Calculated properties

The reaction Hf(NMe2)4 → C8H23HfN4* + H* (by C-H scission; Hf(NMe2)4 = tetrakis(dimethylamido)hafnium) at a full inhibitor layer of octylphosphonic acid (bound by OctPO3H2 → PC8H18O3* + ½ H2; 5.4 per nm²) on clean tungsten (110) surface (cell footprint 1.48 nm², gas pressure set to 10 Pa) was studied in transition-state theory on r2SCAN+rVV10 (remark: not checked against measurements; a surface atom is drawn up, over an unknown barrier; from a constrained structure, not a true saddle; its electronic state is in doubt; the final products' energy is unknown; with estimated vibrations), where its log10 of the net rate per site in s⁻¹ at 150 °C, for this reaction in the absence of competing ones equals -154.5, its log10 of the net rate per site in s⁻¹ at 250 °C, for this reaction in the absence of competing ones equals -126.2 and its log10 of the net rate per site in s⁻¹ at 350 °C, for this reaction in the absence of competing ones equals -107.0. Within transition-state theory on optB88-vdW//r2SCAN+rVV10, MoCl5 adsorbed on HfO₂ (amorphous, 6.7 surface F per nm²) (cell footprint 1.19 nm², gas pressure set to 10 Pa) (remark: not checked against measurements; one patch of a glass that a learned potential made; the slab has a lower form) is found to have a log₁₀ of the equilibrium fractional surface coverage of the undissociated molecule at 250 °C, reactions excluded of -0.1. Within r2SCAN+rVV10, the reaction Mo(CO)6 → Mo(CO)5* + CO on NH₂-functionalized α-cristobalite SiO₂(101) (4.9 groups nm⁻²) (simulation cell cross-section 1.63 nm²) (remark: the slab has a lower form; the surface is metastable, as it has a lower form) is found to have a d_TS(Mo–N) of the bond formed in the reaction of 2.91 Å, a Mo–C separation at the saddle point for the bond that breaks of 2.69 Å, a lower bound on the saddle-point imaginary frequency of 138 cm-1 and a ΔZPE‡ relative to the separated reactants of 0.00 eV. Within r2SCAN+rVV10, the reaction Ru(tmm)(CO)3 → Ru(tmm)(CO)2* + CO* (Ru(tmm)(CO)3 = tricarbonyl(trimethylenemethane)ruthenium) at a full inhibitor layer of methanesulfonic acid (bound by MeSO3H → CH3SO3* + ½ H2; 5.6 per nm²), less one molecule per cell, on TiN (100), bare (simulation cell cross-section 1.78 nm²) (remark: its electronic state is in doubt) is found to have a length of the reacting Ru–C bond in the transition-state structure of 3.07 Å and a length of the reacting C–Ti bond in the transition-state structure of 3.48 Å. The reaction RuO4 → RuO3* + O* at a full inhibitor layer of isopropanol (bound by iPrOH → C3H7O* + ½ H2; 3.4 per nm²), less one molecule per cell, on clean copper (111) surface (cell footprint 1.48 nm², gas pressure set to 10 Pa) was studied in transition-state theory on rev-vdW-DF2//r2SCAN+rVV10 (remark: not checked against measurements; its electronic state is in doubt; with estimated vibrations), where its k_B T² d ln k/dT for the reaction from the adsorbed state at 250 °C equals 0.68 eV, its log10[k(250 °C)/s⁻¹] for the adsorbed precursor state reacting equals 6.7, its log10 of the backward rate constant (s⁻¹) at 250 °C equals 9.4 and its log10 of the forward rate per site in s⁻¹ at 250 °C, ignoring the reverse reaction equals 4.3. Within transition-state theory on optB88-vdW//r2SCAN+rVV10, the reaction RuCpEt(CO)2 → Ru(C5H5)Et(CO)* + CO* (RuCpEt(CO)2 = dicarbonyl(cyclopentadienyl)(ethyl)ruthenium) at a full inhibitor layer of acetylacetone (enol) (bound by Hacac → C5H7O2* + ½ H2; 2.5 per nm²), less one molecule per cell, on clean ruthenium (0001) surface (cell footprint 1.57 nm², gas pressure set to 10 Pa) (remark: not checked against measurements; from a constrained structure, not a true saddle; the top may be a constrained point on the way into the layer; with estimated vibrations) is found to have a log10[k(250 °C)/s⁻¹] for the adsorbed precursor state reacting of 4.2. The reaction Mo(CO)6 → Mo(CO)5* + CO on θ-TaN(0001), with a full layer of NH in the places of the next N (simulation cell cross-section 0.89 nm²) was studied in rev-vdW-DF2//r2SCAN+rVV10 (remark: not checked against measurements; a product has no bond to the surface, and might desorb; a structure isn't fully relaxed; its electronic state is in doubt), where its final-state energy with products adsorbed, relative to reactants at infinite separation equals 0.63 eV, its reaction energy to the fully separated products, referenced to the separated reactants equals 0.82 eV and its byproduct desorption energy, E_des equals 0.19 eV. Within r2SCAN+rVV10, the reaction [C4H9O3P]H* + MoCl5 → [C4H9O3P]MoCl4* + HCl at a full inhibitor layer of butylphosphonic acid (bound by BuPO3H2 + OH* → PC4H10O3* + H2O; 3.4 per nm²), less one molecule per cell, on OH-terminated a-MoO₃ (4.1 OH/nm²) as a model for molybdenum native oxide (simulation cell cross-section 1.46 nm²) (remark: not checked against measurements; a chelated product may be lower; one patch of a glass that a learned potential made; the reference layer relaxed to a lower form) is found to have a reaction energy to the fully separated products, referenced to the separated reactants of 0.39 eV. Within rev-vdW-DF2//r2SCAN+rVV10, the reaction O-H* + Hf(NEtMe)4 → O-Hf(NEtMe)3* + HNEtMe (Hf(NEtMe)4 = tetrakis(ethylmethylamido)hafnium) on disordered RuO₂/Ru(0001) with 3.8 OH nm⁻², a stand-in for ruthenium's native oxide (simulation cell cross-section 1.57 nm²) (remark: not checked against measurements; its electronic state is in doubt; one patch of a glass that a learned potential made) is found to have a final-state energy with products adsorbed, relative to reactants at infinite separation of -2.69 eV, a reaction energy to the fully separated products, referenced to the separated reactants of -1.36 eV, an overall energy change from isolated reactants to isolated products (with annealing of the surface) of -1.69 eV and a byproduct desorption energy, E_des of 1.33 eV. Within transition-state theory on r2SCAN+rVV10, tetrakis(dimethylamido)hafnium adsorbed on a full inhibitor layer of butanethiol (bound by BuSH → C4H9S* + H*; 3.6 per nm²), less one molecule per cell, on clean CoSi₂(111) terminated by a Si-Co-Si trilayer (cell footprint 1.10 nm², gas pressure set to 10 Pa) (remark: not checked against measurements; with estimated vibrations) is found to have a log₁₀ of the equilibrium fractional surface coverage of the undissociated molecule at 250 °C, reactions excluded of -5.8. Within transition-state theory on r2SCAN+rVV10, the reaction [C4H9S]* + MoO2Cl2 → Cl* + [C4H9S]MoO2Cl at a full inhibitor layer of butanethiol (bound by BuSH + NH2* → C4H9S* + NH3; 3.4 per nm²), less one molecule per cell, on Si(100)-2×1 fully covered by H–Si–Si–NH₂ dimers with the same orientation along the row (cell footprint 1.18 nm², gas pressure set to 10 Pa) (remark: not checked against measurements; with estimated vibrations) is found to have a lg(A/s⁻¹) for the forward reaction of the adsorbed reactant, T = 400 °C of 10.7 and a log10[k(400 °C)/s⁻¹] for the adsorbed precursor state reacting of 0.7. Within transition-state theory on optB88-vdW//r2SCAN+rVV10, the reaction Si-H* + PH2(tBu) → Si-PH(tBu)* + H2 (PH2(tBu) = (tert-butyl)phosphine) on H-terminated Si₀.₅Ge₀.₅(100)-(2×1) (one H per dimer atom) (cell footprint 1.22 nm², gas pressure set to 10 Pa) (remark: r2SCAN+rVV10 missed its lab check on sticking probabilities; one random arrangement of the alloy; with estimated vibrations) is found to have a k_B T² d ln k/dT for the reaction from the adsorbed state at 250 °C of 1.77 eV, a log10[k(250 °C)/s⁻¹] for the adsorbed precursor state reacting of -5.1, a log10 of the backward rate constant (s⁻¹) at 250 °C of -1.7 and a log10 of the reaction probability per impingement at T = 250 °C of -17.8.